Simulation summary

Within optB88-vdW//rev-vdW-DF2, the Langmuir–Hinshelwood step MoBr* + H* → Mo* + HBr* on Si-terminated Mo5Si3(110) (remark: this method puts whole depositions too far uphill) is found to have a reaction energy with each species adsorbed separately of 2.51 eV.
the gas-phase reaction cyclo[CH2CHCHCH2CHCHCHCH] → cyclo[CH2CHCHCHCHCHCHCH] + H was studied in a collision-limit estimate on CCSD(T)//PBE0-D3(BJ) with Lindemann falloff (remark: not checked against measurements), where its log k upper limit (base 10, k in s⁻¹) at 300 °C and 100 Pa N2 equals -11.9.
Within r²SCAN+rVV10, a wurtzite Al0.67Sc0.33N(0001) capacitor with short-circuited Pt(111) electrodes (6 cation planes thick, ordered alloy with zigzag chains of the rarer cation, fcc Pt strained to fit the film, abrupt single-domain model, at the interface that the polarization points toward) (remark: not checked against measurements) is found to have an Al(film)–Pt(electrode) contacts per unit interface area of 7.2 per nm², a minimum d(Al–Pt) across the interface (film Al, electrode Pt) of 2.54 Å, a mean contact distance d(Al_film–Pt_electrode) of 2.54 Å, a Sc(film)–Pt(electrode) contacts per unit interface area of 14.5 per nm², a minimum d(Sc–Pt) across the interface (film Sc, electrode Pt) of 2.70 Å and a mean contact distance d(Sc_film–Pt_electrode) of 3.13 Å.
Within optB88-vdW//rev-vdW-DF2, adsorbed SiF on Ru(0001) (remark: the same calculation in rev-vdW-DF2 missed its lab check) is found to have a formation energy (gas-phase references: HF, SiH4, H2) of -2.83 eV.
Within r²SCAN+rVV10, Hf0.5Zr0.5O2:Cr (6.25 cat%) in the monoclinic P21/c phase with compensating V_O on 1.56% of sites (cell and ions relaxed to zero stress, single Hf15Zr15Cr2O63 SQS cell) is found to have an effective coordination of Cr atoms of 5.3, an average bond length of Cr of 1.999 Å, an effective coordination of Hf atoms of 6.7, an average bond length of Hf of 2.124 Å, an effective coordination of Zr atoms of 6.6 and an average bond length of Zr of 2.132 Å.
Within r²SCAN+rVV10, one NH3 molecule in organosilicate glass (SiCOH) with one methyl group to three Si (modelled as Si30C10O55H30) (at one cell's bottleneck, centred 2.13 Å from the nearest atom of the undisturbed glass, closest contact H to O 1.85 Å, at the transition state) (remark: the glass is a bond-switching model; what the saddle joins is unconfirmed; a lower path may be missing; the top is approximate, as no saddle converged) is found to have a highest harmonic normal-mode frequency of the gas species with the glass network fixed of 3600 cm^-1, a 2nd largest harmonic wavenumber of the guest species with the host immobilized of 3580 cm^-1, a 3rd highest harmonic frequency of the guest (host atoms fixed) of 3460 cm^-1, a harmonic wavenumber ν̃ of the 4th highest guest mode in a rigid glass matrix of 1690 cm^-1, a harmonic wavenumber ν̃ of the 5th highest guest mode in a rigid glass matrix of 1630 cm^-1 and a harmonic wavenumber ν̃ of the 6th highest guest mode in a rigid glass matrix of 1050 cm^-1.
Within DFT-r2SCAN, N on Si's site at the 30° Shockley partial in elemental silicon (Fd-3m) (Burgers vector 1/6⟨112⟩, line along ⟨110⟩, glide plane (111), core structure: glide set, with its core atoms paired along the line, one defect per 15.4 Å of line) (remark: this method missed its lab check) is found to have a segregation energy to the dislocation for charge state 0, sign chosen so that positive means attraction of 1.27 eV and a segregation energy to the dislocation for charge state +1, sign chosen so that positive means attraction of 1.25 eV.
An O atom (neighbours In at 2.07 Å (which has 6 O), In at 2.10 Å (6 O), In at 2.10 Å (5 O); 2.62 Å from the defect) at interstitial H (charge -1; as H on metal; nearest metals In at 1.8 Å, In at 2.1 Å, In at 3.1 Å, In at 3.5 Å and In at 3.7 Å) in amorphous In-Ga-O with In:Ga = 3:1 was studied in DFT-r2SCAN (remark: not checked against measurements; a learned potential made the glass; usually not the lowest form at this charge; without the cell's charged background, about 0.2 eV higher per unit of positive charge; with the core hole its sign may differ), where its initial-state oxygen 1s core-electron binding energy minus its mean value in the film without defects equals -0.71 eV and its initial-state O 1s core-level shift (CLS) from the same atom's binding energy in the pristine structure equals -1.06 eV.
Within ωB97X-D3(BJ), the gas-phase oxidative-addition pathway from RhCl(CO) + CH3CH2I to Rh(C2H5)ClI(CO) is found to have an activation entropy ΔS‡ at 298 K and 1 bar for the singlet pathway from isolated reactants of -174.0 J/(mol K) and a zero-point energy of the singlet transition state relative to the separated reactants of 1.2 kJ/mol.
Within DFT-r2SCAN, a free-standing 0.8 nm thick (0001) film of MoP (P-6m2) (5 atomic layers, both faces Mo-terminated, with 5.5 O atoms/nm² adsorbed in an ordered layer on the top face) (remark: not checked against measurements; for the clean film: magnetic here, unlike the bulk, perhaps spuriously) is found to have a surface binding energy per adsorbed O atom with respect to ½ O2 (negative if favourable, not ZPE-corrected) of -4.34 eV.
Within LAK on r²SCAN geometries, an O atom (bonded to 4 Zn; 3.14 Å from the defect) at an O vacancy holding two H (charge +2; as one H on metal and a hydroxyl; the missing O was bonded to 2 In and 1 Ga; nearest metals Ga at 1.7 Å, In at 2.1 Å, Zn at 3.2 Å, In at 3.3 Å and Zn at 3.4 Å) in amorphous In-Ga-Zn oxide (In:Ga:Zn = 5:1:6) (remark: such values missed their lab check; a learned potential made the glass; the sign means little, as η is near 1) is found to have a ¹⁷O quadrupole coupling constant (C_Q) of 2.38 MHz.
Within DFT-PBEsol, wolfram (Im-3m) ((112)[-1-11] shear superimposed on a constant hydrostatic tensile stress of 2 GPa, other stress components relaxed, stress and strain relative to the hydrostatic state) is found to have a τ_true at shear strain γ = 19.2% of 17.8 GPa and a τ_true at shear strain γ = 21% of 17.1 GPa.
Within PBEsol on rescaled r²SCAN geometries, the O_i defect in titanium monosilicide (Pnma) (in equilibrium with H2O and H2 at 1 bar each, compound phases excluded) (remark: not checked against measurements) is found to have a log₁₀ solubility of O (O/host atomic ratio) at 100 °C of -16.9, a log₁₀ solubility of O (O/host atomic ratio) at 400 °C of -10.3 and a log₁₀ solubility of O (O/host atomic ratio) at 800 °C of -7.0.
Within r²SCAN+rVV10, AsGaIn≡As• near Al2O3 on As-terminated In0.5Ga0.5As(001) (1.3 Å into the In0.5Ga0.5As from interface 1, the upper As-terminated (001) face of In0.5Ga0.5As against Al2O3, total charge 0, reaction: As-H + H2O → As-OH + H2) (remark: one path at one site in one model; an end point may not be fully relaxed; the path dips below its end; not checked against measurements) is found to have a final-state energy relative to the isolated neutral passivated site and gas-phase H2O of -0.19 eV.
V_O with added N near the a-Al2O3/a-InGaZnO4 interface (d_int = 2.0 Å (in a-Al2O3, from interface #1)) was studied in DFT-HSE06 (remark: one site in one model; this method missed its lab check), where its isotropic hyperfine coupling constant A_iso of the 14N nucleus with the most spin density, charge state 0 equals 22.4 MHz.
Within LDA on PBEsol geometries, antisite disorder in IrAl3 (P6_3/mmc) (chemical long-range order 0.00 on a scale from 0 for random to 1 for ordered) (remark: the perfect host distorts too; the lattice partly rebuilt itself on relaxing; a cell changed shape, which a film might not allow; not fully relaxed) is found to have a g(E_F), electronic density of states per atom at the Fermi level of 0.30 states/(eV atom) and an E − E_perfect per atom of 0.219 eV per atom.